Simulation summary

Task: estimate the r²SCAN+rVV10 result for the Ag2GaAlS4 (100) surface in I-4.
Answer: surface energy 0.96 J/m2

Task: estimate the r²SCAN+rVV10 result for Ba5Bi3O in I4/mcm.
Answer: volume 38.3 Å³/atom

Q: What does r²SCAN give for ZrTi3N in Pm-3m?
A: The ratio of the second-greatest to the greatest of the three principal plasma energies is 1, the share of sunlight that a flat surface absorbs is 41 %, the transmittance of daylight through a film 10 nm thick is 20 %, the plasmonic quality −ε1/ε2 at 633 nm is 0.00, the reflectance at 633 nm is 54 % and the contrast of the reflectance between polarisations at 633 nm is 0 points.

Q: What does HSE give for half-Heusler ScRhTe?
A: The energy of formation is -1.36 eV/atom.

Q: What does r²SCAN give for Mg2In2Se4S in P-3m1?
A: The volume is 25.5 Å³/atom.

Task: estimate the vdW-DF-cx result for SrCaSi in Pnma.
Answer: net moment 0.00 μB/atom

Task: estimate the r²SCAN result for Ga2O3 in Cmc21.
Answer: net moment 0.00 μB/atom

Task: estimate the r²SCAN result for Sr4Zr3TiO12 in P4/mmm.
Answer: energy of formation -3.50 eV/atom

Q: What does r²SCAN give for Nb2C in P-3m1?
A: The density is 7.75 g/cm³, the cohesive energy is 7.41 eV/atom and the states at Fermi level is 0.274 per eV per atom.
When it is measured, the density is 7.85 g/cm³ (Mo2C type, x-ray). When Nb2C (hexagonal, P63/mmc) is measured, the cohesive energy is 8.1 eV per atom (atomization energy from thermochemical data at 298 K).

Q: What does r²SCAN give for the (110) surface of W3Si4 in I4/mmm?
A: The work function is 4.42 eV.

Task: estimate the r²SCAN result for V8AlC4 in C2/m.
Answer: energy of formation -0.54 eV/atom

Q: What does HSE give for AgBSe2 in C2?
A: The calculated least direct gap is 2.47 eV and the calculated band gap with spin-orbit coupling is 2.43 eV.

Q: What does r²SCAN+rVV10 give for Ba3As4 in Fdd2?
A: The shear modulus is 20 GPa and the Young's modulus is 50 GPa.

Task: estimate the Boltzmann equation in r²SCAN, with Al's mass set to 69.7 result for chalcopyrite CuAlSe2 (temperature: 300, mass of: Al, mass: 69.7).
Answer: share of the lattice thermal conductivity that is tunnelling between modes at 300 K by the Boltzmann equation in r2SCAN, with one element's mass changed 1.65 %, share of the heat-carrying phonons' scattering that is by four-phonon collisions at 300 K by the Boltzmann equation in r2SCAN, with one element's mass changed 16.3 %, free path beyond which half of the heat is carried at 300 K by the Boltzmann equation in r2SCAN, with one element's mass changed 268.9 nm, lattice thermal conductivity along a at 300 K by the Boltzmann equation in r2SCAN, with one element's mass changed 6.85 W/(m K), lattice thermal conductivity along b at 300 K by the Boltzmann equation in r2SCAN, with one element's mass changed 6.85 W/(m K) and lattice thermal conductivity along c at 300 K by the Boltzmann equation in r2SCAN, with one element's mass changed 7.69 W/(m K)

Q: What does r²SCAN give for the AlSiCN (130) surface in Pmn2_1?
A: The surface energy is 2.55 J/m2.

Q: What does r²SCAN give for the Ti4CN (110) surface in Imma?
A: The surface energy is 1.92 J/m2.

Task: estimate the HSE result for double perovskite LiLa2SbO6 (remark: without LO-TO splitting).
Answer: top optical phonon 671 cm-1

Q: What does r²SCAN+rVV10 give for YSbSe3 in Pnma?
A: The volume is 26.1 Å³/atom.

Q: What does HSE give for InGeS3 in P-31m?
A: The net moment is 0.00 μB/atom.

Q: What does r²SCAN give for La2CdGe3 in Fmmm?
A: The density is 6.84 g/cm³, the energy above competing phases is 87 meV/atom, the cohesive energy is 4.11 eV/atom and the states at Fermi level is 0.40 per eV per atom.

Task: estimate the derived from AMSET without the carriers' screening of phonons (r²SCAN's bands fitted to HSE06's, with spin-orbit coupling), and from the phonons' Boltzmann equation (r²SCAN) result for GaAlN2 in P3m1.
Answer: peak figure of merit with holes at 600 K for the lattice scaled from 300 K 0.0071

Q: What does r²SCAN give for TmSc2Bi in Cmcm?
A: The shear modulus is 37 GPa and the Young's modulus is 94 GPa.

Q: What does r²SCAN give for Sc5NiPb3 in P6_3/mcm?
A: The energy of formation is -0.56 eV/atom.

Q: What does r²SCAN give for InAl3N4 in Cm?
A: The volume is 11.6 Å³/atom.

Q: What does r²SCAN with the coupling to phonons give for Ca2NiPd2 in Immm?
A: The Sommerfeld coefficient γ in r2SCAN is 4.36 mJ/(mol K²).

Task: estimate the r²SCAN+DMFT at 600 K with no U on the anions, paramagnetic, at long wavelengths result for Mg2Ni3O8 in R-3m (double counting: following, bands: r2scan, kelvin: 600, wavelength: 633).
Answer: long-wave refractive index by DMFT 2.99

Q: What does r²SCAN give for Hf6NiBi2 in P-62m?
A: The shear modulus is 66 GPa and the Young's modulus is 168 GPa.

Q: What does r²SCAN give for VBO4 in I-4?
A: The calculated band gap is 3.31 eV.

Task: estimate the r²SCAN+rVV10 result for CdAl4As4Se in Cm.
Answer: density 4.21 g/cm³, energy above competing phases 10 meV/atom and cohesive energy 3.75 eV/atom

Q: What does r²SCAN give for the In7Te10 (02-21) surface in R32?
A: The surface energy is 0.29 J/m2.

Task: estimate the GGA-PBEsol result for the (10-14) surface of Zr2NiAl3 in R-3m (no spin).
Answer: surface energy 2.09 J/m2

Task: estimate the r²SCAN result for the Cs4Tl2O (10-10) surface in R-3m.
Answer: work function 1.81 eV